Computed values

Crystal; Symmetry; Method; Heat of formation [eV per atom]
magnesium copper selenide (Mg4CuSe5); Immm, orthorhombic; PBEsol; -0.97
gold gallium selenide (AuGaSe2); P4_2/m, tetragonal; HSE06; -0.50